Simulation summary

compound, system, functional, remark, result
amorphous Al₂O₃ surface bearing 7.2 OH groups per nm², "reaction C2H5S* + H* → EtSH at a full inhibitor layer of ethanethiol (bound by EtSH + OH* → C2H5S* + H2O; 4.5 per nm²), simulation cell cross-section 1.11 nm²", optB88-vdW//r²SCAN+rVV10, r2SCAN+rVV10 missed its lab check on layers' densities and losses; an unconfirmed saddle; one patch of a glass that a learned potential made; the slab has a lower form, kinetic barrier 0.84 eV
amorphous In-Zn oxide (In:Zn = 1:1), "Zn atom (bonded to 4 O; 2.66 Å from the defect) at interstitial H (charge +1; as a hydroxyl; nearest metals Zn at 2.5 Å, Zn at 2.6 Å, Zn at 2.6 Å, Zn at 2.7 Å and Zn at 2.7 Å)", r2SCAN meta-GGA, such values missed their lab check; a learned potential made the glass; the structure isn't a minimum in HSE06; includes a lasting rearrangement of the glass, C_Q(⁶⁷Zn) 31.1 MHz; quadrupole asymmetry parameter η 0.47